{"compound": "Mo(100)|MgO|CaO|MnO at −2% strain", "method": "PBE+U", "Φ [eV]": 2.84, "ΔE_ordering [meV]": 19.9, "thickness-integrated film stress [N/m]": -4.92, "interfacial separation energy [J/m2]": 2.96}
{"compound": "Pd(100)|MgO|NiO|MgO at −0.68% strain", "method": "PBE+U", "Φ [eV]": 3.50, "ΔE_ordering [meV]": 108, "thickness-integrated film stress [N/m]": -26.5, "interfacial separation energy [J/m2]": 0.686}
{"compound": "Pt(100)|NiO|MgO at −0.4% strain", "method": "Our DFT code (r²SCAN)", "Φ [eV]": 3.16, "ΔE_ordering [meV]": 142, "thickness-integrated film stress [N/m]": -8.29, "interfacial separation energy [J/m2]": 1.16}
{"compound": "Mo(100)|CaO|MnO|MnO at +0.6% strain", "method": "VASP (PBE+U)", "Φ [eV]": 2.62, "ΔE_ordering [meV]": 37.8, "thickness-integrated film stress [N/m]": -5.04, "interfacial separation energy [J/m2]": 1.71}
{"compound": "Pt/Co1/Re1/Ag1 stack under −0.8% strain", "method": "spin-polarised PBEsol", "Φ [eV]": 4.82, "cap work of separation [J/m2]": 7.02}
{"compound": "Ag(100)|NiO|NiO|NiO at −1.2% strain", "method": "Our DFT code (PBE)", "Φ [eV]": 4.18, "ΔE_ordering [meV]": 119, "thickness-integrated film stress [N/m]": -0.0707, "interfacial separation energy [J/m2]": 1.07}
{"compound": "Au(100)|MgO|MnO|MnO at −1.5% strain", "method": "VASP (PBE+U)", "Φ [eV]": 4.40, "ΔE_ordering [meV]": -40.7, "thickness-integrated film stress [N/m]": -8.78, "interfacial separation energy [J/m2]": 1.45}
{"compound": "Mo(100)-supported MnO/ZnO bilayer (MnO outermost)", "method": "VASP (PBE+U)", "Φ [eV]": 2.79, "ΔE_ordering [meV]": 12.0, "thickness-integrated film stress [N/m]": -0.724, "interfacial separation energy [J/m2]": 3.03}